{"formula": "cubic BeFeNiSi (beryllium iron nickel silicide)", "sg": "F-43m", "case": "(110) facet, 9.5 Å thick", "xc": "PBE", "remark": "doubtful", "work function φ [eV]": 4.94}
{"formula": "orthorhombic TiNbSi4 (titanium niobium silicide)", "sg": "F222", "case": "(110) facet, 8.3 Å thick", "xc": "PBEsol", "work function φ [eV]": 4.21}
{"formula": "TiMoN", "sg": "I41md", "case": "(110) surface, 4.4 Å film", "xc": "PBE", "work function φ [eV]": 3.59}
{"formula": "monoclinic GaTaTe4 (gallium tantalum telluride)", "sg": "P2/m", "case": "sheet, 2-layer", "xc": "r2SCAN", "work function φ [eV]": 4.95}
{"formula": "trigonal ReSSe", "sg": "P-3m1", "case": "sheet, 1 ML", "xc": "PBE+D3(BJ)", "work function φ [eV]": 4.26}
{"formula": "tetragonal HfTiC2 (hafnium titanium carbide)", "sg": "P4/mmm", "case": "(110) facet, 11.2 Å thick", "xc": "PBEsol", "work function φ [eV]": 4.29}
{"formula": "trigonal AlAsB2P2", "sg": "P3m1", "case": "(11-20) facet, 5.2 Å thick", "xc": "r2SCAN+D3(BJ)", "work function φ [eV]": 5.45}
{"formula": "tetragonal Au3Cu intermetallic", "sg": "P4/mmm", "case": "(110) facet, 8.1 Å thick", "xc": "rev-vdW-DF2", "work function φ [eV]": 5.33}